First-principles data

| formula | symmetry | case | method | remark | result | observed |
|---|---|---|---|---|---|---|
| InSb (indium antimonide) | P3m1, No. 156 | - | DFT-HSE06 | - | computed widest gap near the Fermi level 0.387 eV; computed gap between filled and empty levels 0.387 eV | InSb (sphalerite, F-43m): band gap = 0.18 eV (at Γ) |
| Hf2TiS5Se | - | neutral V(S) center (site 3 of 5) in a sheet, 27-site supercell | DFT-HSE06 | doubtful | computed widest gap near the Fermi level 0.677 eV | - |
| Ca3VN3 | Cmcm | - | HISS | - | computed widest gap near the Fermi level 2.383 eV; computed gap between filled and empty levels 2.383 eV | - |
| Y2H2ClI3 | P3m1, No. 156 | - | r2SCAN+rVV10 | - | computed widest gap near the Fermi level 3.454 eV; computed gap between filled and empty levels 3.454 eV | - |
| MnSnF6 (manganese tin fluoride) | P-1, No. 2 | Mg(Mn) center, on 1 of 4 sublattice sites | DFT-HSE06 | - | computed widest gap near the Fermi level 4.096 eV; computed gap between filled and empty levels 4.096 eV; net spin moment of the cell 5 μB; largest spin moment on one atom 4.468 μB | - |
| PbCd4S3Se2 | C2/m, No. 12 | Cl(Se) center, on 1 of 10 sublattice sites | DFT-HSE06 | doubtful: the k-points may have missed a band edge, or a crossing of bands | computed widest gap near the Fermi level 1.189 eV; computed gap between filled and empty levels 0.000 eV | - |
| Sr3BeN2O | P4/mmm, No. 123 | Ga(Be) center, on 1 of 4 sublattice sites | DFT-HSE06 | doubtful: the run may have ended in a false, metastable or unconverged electronic or spin state | computed widest gap near the Fermi level 1.560 eV; net spin moment of the cell 0.250 μB; largest spin moment on one atom 0.035 μB | - |
| CsCdZn3As3 (cesium cadmium zinc arsenide) | Pmm2, No. 25 | neutral Cd(i) center, 32-site supercell | DFT-r2SCAN | - | computed widest gap near the Fermi level 0.204 eV; computed gap between filled and empty levels 0.000 eV | - |
| Sn2WMo2S10 (tin tungsten molybdenum sulfide) | P1, No. 1 | In(Sn) center, on 1 of 4 sublattice sites | DFT-HSE06 | - | computed widest gap near the Fermi level 0.596 eV; computed gap between filled and empty levels 0.000 eV | - |
| MgVO3 | Cmcm | Au substituting for Mg, 1 in 6 | DFT-PBEsol | doubtful | computed widest gap near the Fermi level 1.262 eV | - |
| Cd2ZnSSe2 | Pm, No. 6 | - | DD-r2SCANH | - | computed widest gap near the Fermi level 2.117 eV; computed gap between filled and empty levels 2.117 eV | - |
| Ga5AlN3P3 | Cm | neutral H interstitial, 36-atom cell | DFT-r2SCAN | - | computed widest gap near the Fermi level 0.451 eV; computed gap between filled and empty levels 0.000 eV | - |